| Formula | Space group | System | Functional | Remark | Result |
|---|---|---|---|---|---|
| (100)-oriented AgCuAl$_{2}$Se$_{4}$ surface | I$\bar{4}$2m | 8.4 Å film | r2SCAN | - | ionization energy 5.7 eV |
| SrNi2Si2N | I4/mmm | Ca substituting for Sr, 1 in 5 | r2SCAN+SOC | - | density of states within about 0.4 eV of the Fermi level 0.338 states/eV per atom |
| (10$\bar{1}$0)-oriented Cd$_{5}$ZnTe$_{6}$ surface | P31m | 20.4 Å film | r2SCAN | - | ionization energy 5.5 eV |
| (110)-oriented YInBi$_{2}$ surface | P4/mmm | 8.8 Å film | LDA | - | work function 4.0 eV |
| Ga3Al2SbN3As3 | P31m | (10-10) surface, 15.4 Å film | PET-MAD-S 1.6+D3(BJ) (machine-learned potential) | - | surface energy -0.5 J/m2 |
| MgSc2CSb | P2/m | B substituting for C, 1 in 6 | r2SCAN | - | density of states within about 0.4 eV of the Fermi level 0.377 states/eV per atom |
| Ta | Im$\bar{3}$m | - | MS-PBEl | - | density of states within about 0.4 eV of the Fermi level 1.341 states/eV per atom |
| Ta$_{2}$Mo$_{3}$ | P4/mmm | - | MACE-MPA-0 (machine-learned potential) | - | formation energy -0.2 eV/atom |
| (11$\bar{2}$0)-oriented Ti$_{4}$InC$_{2}$P surface | P$\bar{6}$m2 | 4.7 Å film | r2SCAN | - | surface energy 2.3 J/m2 |
| TiAl$_{7}$ | C2/m | point defect V$_{\mathrm{Al}}^{0}$ (site 2 of 4), 32-atom cell | HSEsol | - | density of states within about 0.4 eV of the Fermi level 0.398 states/eV per atom |
| HgPb2Br4 | C2/m | (001) surface, 7.2 Å film | r2SCAN | - | surface energy 0.2 J/m2 |
| (100)-oriented MnNi$_{3}$ surface | I4/mmm | 7.0 Å film | PBEsol | - | net magnetic moment 1.3 μB/atom |
| CaHgSn | P63mc | - | r2SCAN+SOC | doubtful: it includes the strain energy of another functional's geometry | formation energy -0.6 eV/atom |
| MoReS$_{4}$ | Pm | - | r2SCAN+D3(BJ) | - | mean spacing of the layers 6.112 Å |
| TaNbW2Mo4 | P2/m | - | PET-OMat-S (machine-learned potential) | - | bulk modulus 246 GPa |
| BaGe7As6P6 | P-1 | - | PBEsol | - | formation energy -0.2 eV/atom |